Calculated properties

orthorhombic Ru6Sc5Zr [Immm]
functional: DFT-r2SCAN
volume: 16 Å³ per atom

Y2PS [R-3m]
functional: DFT-r2SCAN
states at the Fermi level: 0.31 per eV per atom